DFT results

Formula  Symmetry  Functional  Remark  Electron effective mass [electron masses]
Al1 Ga1 In1 P3  P3m1  LDA  -  0.11
Na1 P1 Sr1  F-43m  LDA  -  0.20
InAl4As3Sb2  Imm2  r2SCAN  -  0.14
Bi3 Sb1 Se6  Pm  r2SCAN+D3(BJ)  -  0.15
Au2 O3 S1 Y2  Pm  OFR2  -  0.73
As4 Mg2 Pb1 Si1  I-4  HSE06  doubtful  0.33
Li1 Pt1 Sc1 Sn1  F-43m  MS2  -  1.48
Hf1 K2 O6 Te1  Fm-3m  r2SCAN  -  0.43
Al1 Ga2 In1 O6  R-3  PBEsol  -  0.26
Ca3 O4 Pt1  I4/mmm  SOGGA11  -  0.83
NaAlSnTe4  I-4  MS1  -  0.58
Bi1 O4 Sc1  Cmmm  HLE17  -  0.26
Ag2 Cl6 Ge1 Sr1  R3  PBEsol  -  1.01
Ca2 O7 P2  C2/m  PBEsol  -  0.51
Cd1 Hg1 S3 Se1 Zn2  Amm2  PBEsol  -  0.08
B1 In1 P1 Sb1  R3m  rSCAN  -  0.32